Crystal	Space group	expt.	Method	Remark	Bulk modulus [GPa]
Na$_2$LiRh$_3$S$_6$	R$\bar{3}$	-	HSE12s	-	78
BaZnSe$_2$	Pnma	-	PET-MAD-S 1.6 (machine-learned potential)	-	39
Ti$_6$Sn$_2$O	Fm$\bar{3}$m	-	SevenNet-l3i5 (machine-learned potential)	doubtful: the cell is unstable against strain in DFT	125
chalcopyrite CuAlSe$_2$	I$\bar{4}$2d	bulk modulus = 84 GPa (chalcopyrite)	PET-OMAD-S (machine-learned potential)	-	70